1. CBi$_2$ (space group P2): r2SCAN+rVV10 total magnetic moment per atom 0.00 μB per atom
2. BiV$_5$O$_{10}$ (space group P1): r2SCAN+U density 5.67 g cm⁻³, energy relative to the most stable decomposition products 9 meV per atom
3. CuCd4O5 (space group C2/m): r2SCAN+U shear modulus G 50 GPa, elastic modulus 135 GPa
4. Cu$_4$ZnO$_3$ (space group P2/m): DFT-r2SCAN computed energy band gap 0.00 eV
5. CeNb$_2$Sb$_4$ (space group C2/m): r2SCAN+rVV10 maximum local moment m$_{max}$ 0.96 μ_B, saturation magnetic polarisation J$_s$ 0.00 T, modulus of the electron spin polarization P(E$_F$) 0.00 %, energetic preference for ferromagnetism over the lowest-lying alternative ordering -5 meV per magnetic atom
6. YAl3O6 (space group C2/c): AFQMC on the volume (with the RPA's size correction) bulk modulus K calculated with AFQMC 158 GPa, V$_0$ (AFQMC) 10.69 Å³ per atom, auxiliary-field quantum Monte Carlo correction to the volume 0.3 %
7. Y2Fe2C (space group R-3m): DFT-r2SCAN maximum local moment m$_{max}$ 2.18 μ_B, saturation magnetic polarisation J$_s$ 0.00 T, modulus of the electron spin polarization P(E$_F$) 0.00 %, energetic preference for ferromagnetism over the lowest-lying alternative ordering -13 meV per magnetic atom
8. MgZnBeO$_3$ (space group Pna2$_1$): DFT-r2SCAN density 4.13 g cm⁻³, energy relative to the most stable decomposition products 61 meV per atom, cohesive energy per atom 5.05 eV/atom